## (VO)₂(PO₄)₂·H₂O (No. 2)
r2SCAN+U+rVV10 results
magnetic moment: 0.00 μB per atom

## Mg3InN (Pm-3m)
r²SCAN results
volume: 16.6 Å³ per atom

## VMnCoIr₅ (No. 123)
r²SCAN results
formation energy: -0.36 eV per atom

## Ca₂Si₃O₈ (No. 14)
r²SCAN results
hole self-trapping energy: 1.29 eV
depth of the self-trapped hole's level: 3.07 eV
depth of the level of a hole self-trapped on O: 3.07 eV

## BaSr₃Hf₂O₇S (No. 65)
r²SCAN results
shear modulus: 66 GPa
Young's modulus: 165 GPa

## Ca2MgN2 (Cmc21)
r²SCAN results
shear modulus: 55 GPa
Young's modulus: 136 GPa

## Ra2FeCu3As4 (P42/mcm)
r²SCAN results
shear modulus: 31 GPa
Young's modulus: 79 GPa

## ScRhSe (F-43m)
r²SCAN results
density: 6.81 g/cm³
energy above competing phases: 213 meV/atom
cohesive energy: 5.17 eV/atom
states at Fermi level: 0.01 per eV per atom

## Nb₄W₉Se₂₆ (No. 190)
r2SCAN+rVV10 results
computed band gap: 0.00 eV

## Ca₆Ni₁₆Si₇ (No. 160)
r²SCAN results
density: 5.51 g/cm³
energy above competing phases: 64 meV/atom
cohesive energy: 4.58 eV/atom
states at Fermi level: 0.39 per eV per atom

## Li₄Sr₂CaGe₂N₆ (No. 8)
r²SCAN results
shear modulus: 62 GPa
Young's modulus: 146 GPa

## Ti₂TaO₂N(01-13) slab (No. 152)
r²SCAN results
work function: 3.68 eV